Computed values

rev-vdW-DF2 predicts that SiHCH3 adsorbed on C49 TiSi2(021) with Si termination (a < c < b setting) has a nearest-neighbor distance from adsorbate Si to surface Si of 2.28 Å, a smallest bond length between Si of the adsorbate and Ti of the surface of 2.74 Å, a smallest bond length between H of the adsorbate and Ti of the surface of 1.91 Å, a C-H bond length of the adsorbed species of 1.10 Å, a C-Si bond length of the adsorbed species of 1.88 Å and a Si-H bond length of the adsorbed species of 1.63 Å. rev-vdW-DF2 gives SiBrI3 on the Si-terminated (110) surface of Mo3Si a nearest-neighbor distance from adsorbate Si to surface Si of 2.49 Å, a smallest bond length between I of the adsorbate and Mo of the surface of 2.85 Å, a Br-Si bond length of the adsorbed species of 2.29 Å and a longest intra-adsorbate Si-I bond length of 2.77 Å. rev-vdW-DF2 predicts that SiH3SiH2 adsorbed on Si-terminated TaSi2(10-12) precovered with 9.2 Cl per nm² (1.53 nm² cell) (remark: the surface itself rearranges; the layer rearranges into a higher form than its reference, and a lower one may exist; may include a further rebuilding of the surface; the layer is metastable) has a nearest-neighbor distance from adsorbate Si to surface Si of 2.37 Å, a longest intra-adsorbate Si-H bond length of 1.50 Å and a r(Si–Si) within the adsorbate of 2.35 Å. rev-vdW-DF2 predicts that SiH2I/t-MoSi2(112) (Si-terminated) has a nearest-neighbor distance from adsorbate Si to surface Si of 2.35 Å, a Si-H bond length of the adsorbed species of 1.50 Å and a Si-I bond length of the adsorbed species of 2.49 Å. rev-vdW-DF2 gives SiI adsorbed on the Ni/Si-terminated NiSi(111) surface a nearest-neighbor distance from adsorbate Si to surface Si of 2.38 Å, a smallest bond length between Si of the adsorbate and Ni of the surface of 2.52 Å and a Si-I bond length of the adsorbed species of 2.51 Å. rev-vdW-DF2 predicts that SiH2SiH2/t-WSi2(112) (Si-terminated) (remark: some starts fell apart, so it may be short-lived) has a nearest-neighbor distance from adsorbate Si to surface Si of 2.38 Å, a Si-H bond length of the adsorbed species of 1.50 Å and a r(Si–Si) within the adsorbate of 2.41 Å.